Relaxed structures from a DFT study of interstitial Be at the 90° Shockley partial in Si (Fd-3m)

They can include metastable forms and reference structures, such as a clean host or a free molecule. Learned potentials proposed many of the starting structures, and made any amorphous part.

The defect in the dipole's cell (BeSi576, charge -1, net moment 1 μB), relaxed in r2SCAN:
577
Lattice="18.8433 -18.9121 -0.0004 21.0148 18.9121 -0.0003 0 0 15.3992" pbc="T T T"
Si 16.454 -12.994 0.033
Si 23.083 -12.993 0.042
Si 18.669 -12.206 0.032
Si 25.255 -12.157 0.04
Si 11.926 -9.858 0.024
Si 7.475 -6.665 0.042
Si 9.704 -5.795 0.04
Si 30.724 3.37 0.046
Si 30.713 5.784 0.034
Si 32.945 6.655 0.037
Si 26.253 9.051 0.003
Si 28.495 9.846 0.022
Si 15.162 12.179 0.022
Si 21.753 12.21 0.026
Si 17.339 13.004 0.026
Si 23.969 12.996 0.038
Si 21.01 -16.154 0.084
Si 16.554 -15.354 0.066
Si 9.696 -3.377 0.062
Si 31.768 -2.875 0.106
Si 5.071 -2.75 0.094
Si 37.947 -0.394 0.131
Si 35.356 2.754 0.074
Si 8.648 2.9 0.127
Si 4.342 3.567 0.093
Si 17.243 15.356 0.066
Si 23.875 15.356 0.073
Si 19.421 16.16 0.072
Si 4.747 -0.393 0.238
Si 2.491 0.401 0.156
Si 35.684 0.396 0.163
Si 31.333 -0.594 0.501
Si 9.097 0.622 0.523
Si 11.359 0.632 1.427
Si 29.093 -0.603 1.526
Si 15.73 -0.396 1.705
Si 26.435 -3.576 1.841
Si 13.143 -3.477 1.826
Si 19.893 -3.541 1.846
Si 28.653 -2.887 1.827
Si 15.441 -2.743 1.828
Si 22.129 -2.736 1.849
Si 22.415 -0.387 1.8
Si 17.987 0.397 1.779
Si 24.686 0.396 1.774
Si 18.274 2.747 1.828
Si 24.971 2.744 1.849
Si 11.774 2.914 1.788
Si 13.986 3.602 1.81
Si 20.51 3.551 1.846
Si 15.293 -9.842 1.923
Si 21.947 -9.842 1.921
Si 28.519 -9.791 1.878
Si 17.523 -9.056 1.916
Si 24.142 -9.033 1.917
Si 30.733 -6.775 1.882
Si 17.555 -6.693 1.88
Si 24.164 -6.689 1.883
Si 13.08 -5.858 1.877
Si 19.787 -5.901 1.879
Si 26.369 -5.915 1.867
Si 27.277 3.468 1.858
Si 14.049 5.941 1.851
Si 20.624 5.909 1.875
Si 27.337 5.851 1.893
Si 29.595 6.622 1.95
Si 16.255 6.708 1.868
Si 22.858 6.7 1.886
Si 9.685 6.805 1.867
Si 16.277 9.052 1.902
Si 22.895 9.062 1.916
Si 11.901 9.82 1.879
Si 25.127 9.845 1.928
Si 18.475 9.854 1.912
Si 18.441 12.208 1.945
Si 17.701 -16.143 1.996
Si 19.897 -15.35 2.001
Si 13.094 -13.021 1.965
Si 19.789 -12.994 1.962
Si 15.319 -12.212 1.954
Si 21.985 -12.197 1.96
Si 10.812 -9.032 1.951
Si 10.824 -6.627 1.954
Si 32.916 -5.973 1.956
Si 6.319 -5.89 1.97
Si 32.858 -3.642 2.013
Si 6.249 -3.518 2.006
Si 34.994 -2.76 2.001
Si 8.468 -2.652 2.021
Si 39.042 0.41 2.041
Si 31.967 2.649 1.998
Si 5.442 2.769 2.028
Si 34.185 3.52 1.992
Si 7.568 3.664 2.039
Si 7.508 5.996 1.971
Si 29.607 9.027 1.951
Si 25.106 12.215 1.958
Si 20.64 13.001 1.955
Si 20.541 15.356 1.989
Si 22.738 16.149 2.003
Si 1.43 -0.4 2.071
Si 34.66 -0.408 2.128
Si 5.819 0.422 2.186
Si 32.39 0.317 2.339
Si 8.094 -0.312 2.378
Si 12.366 -0.304 3.424
Si 28.128 0.278 3.583
Si 14.655 0.408 3.602
Si 12.02 -2.647 3.741
Si 19.073 -0.399 3.705
Si 25.796 -0.393 3.675
Si 21.33 0.406 3.721
Si 14.99 2.752 3.727
Si 10.771 3.762 3.738
Si 18.64 -9.84 3.846
Si 25.228 -9.816 3.846
Si 14.167 -9.051 3.844
Si 20.854 -9.045 3.841
Si 27.424 -9.034 3.805
Si 14.194 -6.67 3.807
Si 20.885 -6.687 3.807
Si 27.429 -6.712 3.796
Si 29.646 -6.021 3.798
Si 16.448 -5.903 3.799
Si 23.099 -5.881 3.804
Si 29.658 -3.711 3.782
Si 16.545 -3.54 3.759
Si 23.207 -3.524 3.774
Si 18.805 -2.751 3.765
Si 25.432 -2.732 3.763
Si 28.407 2.641 3.775
Si 21.601 2.758 3.765
Si 17.21 3.545 3.755
Si 23.863 3.544 3.773
Si 17.317 5.902 3.792
Si 23.965 5.908 3.806
Si 10.777 6.067 3.78
Si 12.995 6.748 3.781
Si 19.534 6.699 3.802
Si 26.221 6.672 3.817
Si 12.998 9.07 3.804
Si 19.568 9.056 3.833
Si 26.252 9.053 3.849
Si 15.198 9.838 3.833
Si 21.784 9.848 3.844
Si 21.015 -16.15 3.934
Si 16.567 -15.347 3.917
Si 16.463 -12.988 3.883
Si 23.087 -12.988 3.892
Si 18.676 -12.2 3.881
Si 25.258 -12.151 3.89
Si 11.929 -9.855 3.874
Si 7.472 -6.657 3.891
Si 9.703 -5.791 3.89
Si 9.693 -3.375 3.912
Si 31.796 -2.853 3.946
Si 5.074 -2.752 3.943
Si 35.374 2.759 3.924
Si 30.738 3.373 3.891
Si 4.346 3.571 3.942
Si 30.721 5.79 3.881
Si 32.952 6.658 3.887
Si 28.489 9.859 3.871
Si 15.169 12.169 3.872
Si 21.756 12.207 3.875
Si 17.346 12.997 3.875
Si 23.972 12.994 3.887
Si 17.254 15.348 3.914
Si 23.879 15.354 3.922
Si 19.432 16.157 3.921
Si 38.004 -0.392 3.975
Si 2.514 0.406 3.999
Si 35.767 0.41 4.004
Si 8.646 2.899 3.977
Si 4.76 -0.393 4.084
Si 31.429 -0.563 4.35
Si 9.089 0.62 4.375
Si 11.354 0.631 5.278
Si 29.186 -0.576 5.51
Si 15.733 -0.396 5.549
Si 22.414 -0.384 5.639
Si 17.992 0.396 5.617
Si 24.681 0.399 5.605
Si 11.772 2.913 5.638
Si 28.519 -9.787 5.727
Si 30.733 -6.765 5.733
Si 17.558 -6.691 5.729
Si 24.169 -6.681 5.733
Si 13.08 -5.857 5.726
Si 19.789 -5.898 5.726
Si 26.375 -5.902 5.718
Si 26.451 -3.559 5.696
Si 13.143 -3.476 5.675
Si 19.897 -3.539 5.692
Si 28.671 -2.861 5.698
Si 15.441 -2.742 5.676
Si 22.134 -2.733 5.692
Si 18.277 2.746 5.675
Si 24.965 2.747 5.692
Si 20.514 3.55 5.691
Si 27.266 3.477 5.694
Si 13.986 3.601 5.66
Si 14.049 5.94 5.7
Si 20.625 5.909 5.723
Si 27.333 5.857 5.737
Si 16.254 6.712 5.722
Si 22.86 6.698 5.734
Si 9.685 6.807 5.717
Si 11.901 9.828 5.728
Si 17.708 -16.14 5.849
Si 13.103 -13.018 5.815
Si 19.793 -12.99 5.813
Si 15.326 -12.207 5.804
Si 21.989 -12.193 5.811
Si 15.296 -9.838 5.772
Si 21.95 -9.838 5.771
Si 17.527 -9.053 5.766
Si 10.811 -9.03 5.799
Si 24.145 -9.027 5.766
Si 10.824 -6.625 5.803
Si 32.922 -5.976 5.801
Si 6.318 -5.89 5.824
Si 32.871 -3.65 5.847
Si 35.009 -2.764 5.844
Si 31.976 2.679 5.846
Si 34.199 3.524 5.845
Si 7.508 5.997 5.821
Si 29.588 6.638 5.786
Si 29.604 9.037 5.794
Si 16.276 9.058 5.76
Si 22.895 9.061 5.767
Si 18.477 9.85 5.762
Si 25.128 9.843 5.779
Si 18.446 12.201 5.794
Si 25.106 12.214 5.81
Si 20.645 12.996 5.804
Si 20.55 15.349 5.837
Si 19.902 -15.346 5.853
Si 6.246 -3.517 5.86
Si 8.466 -2.651 5.873
Si 1.464 -0.399 5.915
Si 39.095 0.418 5.879
Si 5.441 2.769 5.879
Si 7.568 3.664 5.889
Si 22.745 16.148 5.852
Si 34.763 -0.403 5.954
Si 5.81 0.421 6.044
Si 8.088 -0.312 6.234
Si 32.537 0.383 6.203
Si 12.369 -0.305 7.272
Si 28.012 0.315 7.416
Si 14.66 0.406 7.449
Si 19.066 -0.4 7.548
Si 25.722 -0.382 7.538
Si 27.417 -6.722 7.646
Si 16.446 -5.904 7.648
Si 29.645 -3.735 7.642
Si 16.544 -3.541 7.606
Si 23.2 -3.526 7.623
Si 18.803 -2.752 7.61
Si 25.42 -2.73 7.613
Si 12.021 -2.648 7.591
Si 21.317 0.407 7.559
Si 28.37 2.662 7.621
Si 14.991 2.751 7.576
Si 21.599 2.757 7.613
Si 17.213 3.542 7.603
Si 23.861 3.543 7.621
Si 10.772 3.763 7.588
Si 17.319 5.899 7.641
Si 10.778 6.069 7.629
Si 12.996 6.749 7.629
Si 16.463 -12.992 7.732
Si 23.084 -12.991 7.742
Si 18.675 -12.201 7.732
Si 25.255 -12.155 7.74
Si 11.928 -9.856 7.722
Si 18.639 -9.842 7.696
Si 25.223 -9.821 7.696
Si 14.166 -9.052 7.692
Si 20.852 -9.046 7.691
Si 27.418 -9.042 7.655
Si 7.473 -6.662 7.744
Si 14.193 -6.671 7.656
Si 20.882 -6.688 7.656
Si 29.632 -6.039 7.655
Si 23.095 -5.882 7.653
Si 9.703 -5.793 7.741
Si 30.696 3.415 7.7
Si 30.706 5.815 7.715
Si 23.965 5.906 7.656
Si 19.535 6.699 7.652
Si 26.221 6.668 7.668
Si 32.949 6.658 7.733
Si 26.252 9.05 7.7
Si 12.999 9.071 7.651
Si 19.569 9.057 7.686
Si 21.785 9.848 7.696
Si 28.492 9.85 7.725
Si 15.193 9.854 7.69
Si 15.162 12.193 7.735
Si 21.755 12.208 7.729
Si 17.35 12.992 7.723
Si 23.97 12.995 7.739
Si 21.011 -16.153 7.788
Si 16.559 -15.351 7.768
Si 9.694 -3.376 7.763
Si 31.785 -2.888 7.769
Si 5.071 -2.75 7.797
Si 31.097 -0.648 7.784
Si 38.08 -0.399 7.807
Si 35.877 0.401 7.834
Si 35.367 2.736 7.78
Si 8.647 2.9 7.827
Si 4.343 3.568 7.794
Si 17.265 15.338 7.754
Si 23.876 15.356 7.777
Si 19.445 16.149 7.768
Si 4.747 -0.393 7.947
Si 2.493 0.402 7.872
Si 9.092 0.62 8.225
Si 32.833 0.554 8.869
Si 11.358 0.631 9.127
Si 28.924 -0.522 9.393
Si 15.735 -0.397 9.4
Si 26.432 -3.569 9.546
Si 13.144 -3.477 9.524
Si 19.887 -3.544 9.541
Si 28.645 -2.859 9.55
Si 15.442 -2.743 9.525
Si 22.119 -2.738 9.54
Si 22.366 -0.386 9.491
Si 17.994 0.395 9.468
Si 24.612 0.404 9.459
Si 18.277 2.744 9.525
Si 24.952 2.746 9.548
Si 11.774 2.913 9.487
Si 20.513 3.548 9.541
Si 13.987 3.6 9.509
Si 14.05 5.939 9.549
Si 15.29 -9.847 9.621
Si 21.945 -9.843 9.621
Si 28.52 -9.789 9.575
Si 17.52 -9.06 9.615
Si 10.81 -9.035 9.649
Si 24.14 -9.033 9.616
Si 30.736 -6.775 9.579
Si 17.552 -6.696 9.578
Si 24.159 -6.688 9.583
Si 13.08 -5.859 9.576
Si 19.782 -5.904 9.575
Si 26.363 -5.91 9.569
Si 31.918 2.646 9.596
Si 27.255 3.474 9.557
Si 20.626 5.907 9.574
Si 27.329 5.854 9.593
Si 29.59 6.615 9.649
Si 16.255 6.71 9.57
Si 22.86 6.697 9.584
Si 9.686 6.806 9.566
Si 16.276 9.055 9.606
Si 22.895 9.06 9.617
Si 11.904 9.82 9.576
Si 25.128 9.843 9.628
Si 18.475 9.854 9.615
Si 17.699 -16.146 9.699
Si 19.895 -15.351 9.705
Si 13.088 -13.028 9.665
Si 19.788 -12.995 9.663
Si 15.316 -12.219 9.65
Si 21.984 -12.198 9.661
Si 10.824 -6.629 9.653
Si 6.318 -5.891 9.674
Si 32.903 -5.926 9.658
Si 32.833 -3.579 9.73
Si 6.247 -3.518 9.71
Si 35.006 -2.788 9.678
Si 8.467 -2.651 9.723
Si 34.78 -0.44 9.718
Si 5.441 2.769 9.73
Si 34.163 3.508 9.687
Si 7.568 3.664 9.739
Si 7.508 5.996 9.67
Si 29.605 9.021 9.652
Si 18.441 12.208 9.651
Si 25.106 12.214 9.66
Si 20.641 12.999 9.66
Si 20.542 15.354 9.697
Si 22.738 16.149 9.71
Si 1.431 -0.401 9.796
Si 39.043 0.408 9.776
Si 5.814 0.421 9.896
Be 30.968 0.188 9.971
Si 8.091 -0.312 10.084
Si 12.371 -0.305 11.122
Si 27.832 0.306 11.318
Si 14.662 0.406 11.3
Si 12.022 -2.648 11.441
Si 19.059 -0.401 11.407
Si 25.598 -0.405 11.402
Si 21.306 0.407 11.424
Si 14.992 2.751 11.426
Si 10.772 3.762 11.437
Si 18.631 -9.85 11.545
Si 25.222 -9.824 11.545
Si 14.16 -9.061 11.542
Si 20.844 -9.056 11.541
Si 27.417 -9.046 11.503
Si 14.191 -6.677 11.506
Si 20.87 -6.698 11.506
Si 27.416 -6.727 11.493
Si 29.634 -6.046 11.493
Si 16.444 -5.908 11.498
Si 23.08 -5.896 11.504
Si 29.634 -3.742 11.482
Si 16.542 -3.544 11.458
Si 23.173 -3.543 11.472
Si 18.801 -2.754 11.463
Si 25.386 -2.756 11.464
Si 28.342 2.63 11.487
Si 21.594 2.758 11.467
Si 17.214 3.541 11.453
Si 23.855 3.546 11.476
Si 17.319 5.899 11.49
Si 23.963 5.908 11.508
Si 10.778 6.068 11.479
Si 12.997 6.746 11.479
Si 19.535 6.698 11.502
Si 26.219 6.673 11.52
Si 12.999 9.066 11.501
Si 19.568 9.057 11.535
Si 21.784 9.847 11.546
Si 15.192 9.852 11.531
Si 21.011 -16.154 11.638
Si 16.547 -15.359 11.614
Si 16.45 -12.999 11.582
Si 23.083 -12.993 11.592
Si 18.665 -12.21 11.581
Si 25.254 -12.157 11.589
Si 11.921 -9.867 11.572
Si 7.474 -6.663 11.594
Si 9.704 -5.794 11.59
Si 9.695 -3.376 11.612
Si 5.071 -2.752 11.647
Si 35.342 2.758 11.623
Si 30.707 3.296 11.576
Si 4.342 3.567 11.644
Si 30.712 5.742 11.569
Si 32.936 6.642 11.584
Si 26.251 9.052 11.551
Si 28.492 9.849 11.576
Si 15.155 12.19 11.57
Si 21.754 12.207 11.58
Si 17.337 13.003 11.578
Si 23.97 12.994 11.59
Si 17.242 15.355 11.619
Si 23.876 15.354 11.627
Si 19.418 16.162 11.622
Si 31.739 -2.82 11.675
Si 37.92 -0.393 11.683
Si 2.499 0.402 11.723
Si 35.641 0.403 11.723
Si 8.648 2.899 11.676
Si 4.752 -0.394 11.798
Si 31.121 -0.566 12.048
Si 9.095 0.62 12.074
Si 11.359 0.631 12.977
Si 28.958 -0.654 13.101
Si 15.733 -0.397 13.253
Si 17.992 0.395 13.326
Si 24.593 0.409 13.345
Si 11.774 2.914 13.337
Si 28.517 -9.792 13.425
Si 30.731 -6.781 13.425
Si 17.55 -6.697 13.429
Si 24.145 -6.708 13.433
Si 13.08 -5.861 13.426
Si 19.781 -5.905 13.428
Si 26.346 -5.944 13.416
Si 26.388 -3.614 13.394
Si 13.144 -3.478 13.374
Si 19.884 -3.546 13.395
Si 28.591 -2.935 13.385
Si 15.442 -2.744 13.376
Si 22.116 -2.741 13.397
Si 22.355 -0.387 13.361
Si 18.276 2.744 13.377
Si 24.947 2.75 13.403
Si 20.512 3.548 13.395
Si 27.251 3.484 13.412
Si 13.987 3.6 13.359
Si 14.05 5.94 13.4
Si 20.625 5.907 13.425
Si 27.328 5.86 13.444
Si 16.254 6.711 13.417
Si 22.859 6.697 13.437
Si 9.685 6.804 13.416
Si 11.901 9.816 13.425
Si 17.691 -16.147 13.546
Si 13.085 -13.026 13.514
Si 19.782 -13 13.512
Si 15.313 -12.218 13.502
Si 21.979 -12.205 13.51
Si 21.938 -9.852 13.471
Si 15.289 -9.847 13.472
Si 17.519 -9.061 13.465
Si 10.81 -9.037 13.498
Si 24.132 -9.047 13.466
Si 10.824 -6.63 13.503
Si 32.907 -5.963 13.503
Si 6.319 -5.892 13.523
Si 34.978 -2.759 13.55
Si 31.948 2.645 13.547
Si 34.168 3.516 13.543
Si 7.508 5.995 13.52
Si 29.596 6.602 13.489
Si 29.609 9.014 13.496
Si 16.275 9.057 13.452
Si 22.895 9.06 13.468
Si 25.128 9.842 13.48
Si 18.474 9.855 13.463
Si 18.438 12.209 13.497
Si 25.107 12.213 13.51
Si 20.637 13.003 13.505
Si 20.535 15.359 13.541
Si 19.889 -15.355 13.552
Si 32.84 -3.629 13.559
Si 6.249 -3.519 13.559
Si 8.468 -2.652 13.572
Si 1.41 -0.402 13.626
Si 39.011 0.405 13.601
Si 5.442 2.768 13.579
Si 7.569 3.664 13.589
Si 22.734 16.15 13.555
Si 34.572 -0.417 13.672
Si 5.819 0.422 13.744
Si 8.095 -0.312 13.933
Si 32.278 0.307 13.855
Si 12.37 -0.305 14.972
Si 28.015 0.296 15.082
Si 25.724 -0.4 15.215
Si 14.66 0.406 15.151
Si 27.419 -6.728 15.344
Si 29.639 -6.049 15.344
Si 16.445 -5.906 15.349
Si 29.638 -3.747 15.319
Si 16.542 -3.542 15.31
Si 23.186 -3.533 15.325
Si 18.801 -2.753 15.317
Si 25.405 -2.746 15.312
Si 12.022 -2.649 15.29
Si 19.059 -0.4 15.266
Si 21.307 0.408 15.291
Si 28.385 2.645 15.317
Si 14.99 2.751 15.277
Si 21.595 2.758 15.321
Si 17.211 3.542 15.303
Si 23.858 3.546 15.333
Si 10.773 3.763 15.287
Si 17.318 5.9 15.338
Si 10.778 6.069 15.329
Si 12.996 6.748 15.33
Si 18.634 -9.846 15.395
Si 25.223 -9.824 15.395
Si 14.164 -9.055 15.393
Si 20.848 -9.052 15.391
Si 27.419 -9.047 15.355
Si 14.192 -6.673 15.356
Si 20.876 -6.693 15.357
Si 23.089 -5.89 15.354
Si 23.965 5.908 15.36
Si 19.533 6.699 15.352
Si 26.222 6.671 15.374
Si 12.997 9.069 15.352
Si 19.567 9.058 15.383
Si 15.194 9.845 15.382
Si 21.783 9.85 15.394
